First-principles data

DFT-HSE06 run on Hg3Zn3S4Se2 in Pmm2, neutral S-on-Se antisite (next to 4 Hg), 24-atom cell, from the pure elements (remark: doubtful: it includes the strain energy of another functional's geometry) finished: defect formation energy = 0.08 eV
DFT-PBEsol run on HfCrRuAl in F-43m (remark: without LO-TO splitting) finished: top optical phonon = 303 cm⁻¹
DFT-HSE06 run on Cs2K3CuBi2 in R3m, no. 160 finished: energy of mixing from Cs5CuBi2 and K5CuBi2 in the R-3m structure = -10.89 meV/atom
BEEF-vdW run on PbAtI in Cm, no. 8 finished: volume = 49.7 Å³ per atom
DFT-PBEsol run on W4Mo3 in R3m, neutral W vacancy (next to 5 Mo and 3 W), 28-atom cell, Mo-rich finished: defect formation energy = 3.20 eV
SevenNet-0 (machine-learned potential) run on Si7C4Ge3 in P1, neutral Si vacancy (site 2 of 7), 28-atom cell, from the pure elements (remark: doubtful: it relaxed to a cell whose proportions differ from the given one's by over 8%) finished: defect formation energy = 0.06 eV
DFT-r2SCAN run on HfTiAsP in P6_3mc, no. 186, Se atom occupying a P lattice site, 1/8 substitution finished: density of states within about 0.4 eV of the Fermi level = 0.350 states/eV per atom
DFT-PBEsol run on HfVS2Se2, sheet finished: work function = 5.49 eV
DFT-r2SCAN run on Ti2InN in R3m finished: energy of formation = -1.19 eV per atom
DFT (LDA) run on ZrTaSe2Te2 in P-3m1, Nb substituting for Ta, 25% Nb finished: density of states within about 0.4 eV of the Fermi level = 0.415 states/eV per atom
r2SCAN+SOC run on Cu5Sn in Cmmm, no. 65, (100)-oriented surface, 3.8 Å thick film (remark: doubtful: it includes the strain energy of another functional's geometry) finished: surface energy = 1.27 J/m²
DFT-HSE06 run on In2SbSe in P4/mmm, (110) surface, 8.9 Å film (remark: doubtful) finished: work function = 4.25 eV